Calculated properties

According to LAK on r2SCAN geometries, an O atom (bonded to 4 In at 2.08 to 2.40 Å) in amorphous In2O3 (defect-free, quenched sample 4) (remark: such values missed their lab check; a learned potential made the glass) has an electric quadrupole coupling constant C_Q of the O-17 nucleus of -1.16 MHz.
At the r2SCAN with HSE06 band edges level, Te incorporated on the C sublattice in zincblende SiC (remark: an unsure finite-size correction) shows a (+2/+1) double donor level above the valence band of 1.94 eV and a (+2/+1) double donor level below the conduction band of 0.29 eV.
According to scalar-relativistic r2SCAN, an isolated K⁰–Co⁰ atom pair (lowest electronic state found) has a HOMO energy at 1.1 Å of -5.56 eV, a HOMO energy at 1.2 Å of -4.38 eV, a HOMO energy at 1.3 Å of -3.53 eV, a HOMO energy at 1.4 Å of -2.94 eV, a HOMO energy at 1.5 Å of -2.53 eV and a HOMO energy at 1.6 Å of -3.25 eV.
According to ωB97M-V//ωB97X-D3(BJ), the gas-phase dissociative ionization e⁻ + SnMe(NH2)3 → SnMe(NH2)2⁺ + NH2 + 2 e⁻ (remark: not checked against measurements) has a thermochemical threshold at 0 K of 9.46 eV.
According to RPBE, the asymmetric 22.6° grain boundary (13 -11 3)/(7 13 -9) (Σ13) in fluorite CoSi2 (remark: not checked against measurements) has a grain boundary energy of 0.91 J m-2.
At the transition-state theory on optB88-vdW//r2SCAN+rVV10 level, (cyclopentadienyl)tris(dimethylamido)hafnium adsorbed on Cu2O(100) with 5.6 bridging OH per nm² (a model of copper's native oxide) (1.43 nm² cell) (remark: not checked against measurements) shows an Arrhenius activation energy of molecular desorption at 250 °C of 1.17 eV, a decadic logarithm of the molecular desorption rate constant in s⁻¹ at 150 °C of 5.6, a decadic logarithm of the molecular desorption rate constant in s⁻¹ at 250 °C of 8.3, a decadic logarithm of the molecular desorption rate constant in s⁻¹ at 350 °C of 10.1 and a decadic logarithm of the molecular desorption rate constant in s⁻¹ at 450 °C of 11.4.
According to r2SCAN with a full core hole, an O atom (neighbours Ga at 1.90 Å (which has 4 O), Ga at 2.03 Å (5 O), In at 2.11 Å (4 O)) in amorphous InGaZnO4 (cooled at 3 K/ps) (defect-free, quenched sample 1, 1 eV broadening, energy scale calibrated to ZnO's measured peak) (remark: not checked against measurements; a learned potential made the glass) has a peak absorption cross section at the oxygen K edge (1st peak out of 2) of 0.95 Mb and an O K-edge XAS peak cross-section (peak 2 of 2) of 1.14 Mb.
At the rev-vdW-DF2 level, Rh(CF3C(O)CC(CF3)O)(CO)2 adsorbed on the Rh(111) surface shows a net adsorbate charge (Bader partitioning of the electron density) of -1.09 e, an adsorption-induced work function shift Δφ for a surface area of 1.57 nm² per adsorbate of 0.55 eV and an upper end of the adsorbate's harmonic vibrational spectrum of 1835 cm^-1.
At the r2SCAN+rVV10 level, GaN with 37.5% cation-site Sc doping in the layered-hexagonal (h-BN-type) phase, layers held planar (stress-free, one quasi-random Ga30Sc18N48 cell) shows a volume/cation of 23.60 Å³ and a lattice parameter ratio c/a of 1.306.
According to B3LYP-D4/C-PCM with no outer waters, aqueous [Mn(NH3)6]³⁺ (octahedral, quintet) has a shortest bond length from Mn to ammonia of 2.052 Å and a longest bond length from Mn to ammonia of 2.290 Å.
At the RPBE//r2SCAN+rVV10 level, the reaction O(surface) + F2(g) → 2 F(surface) + 1/2 O2(g) on initially bare (10-10) surface of wurtzite ZnO, with 6.0 nm⁻² O each replaced by 2 F (1.34 nm² cell) (remark: not checked against measurements) shows a mean energy of reaction for building up this coverage from zero of -4.52 eV.
At the rev-vdW-DF2 level, the dissociation of adsorbed CF3C(O)O into adsorbed CF2C(O)O and F on Cu(111) shows a carbon-fluorine distance in the activated complex (bond being broken) of 2.14 Å, a rigid-slab imaginary frequency at the first-order saddle point, given as a positive number of 218 cm^-1, a transition-state net Bader charge of the adsorbate of -1.12 e and a ZPE(TS) − ZPE(reactant state) of -0.09 eV.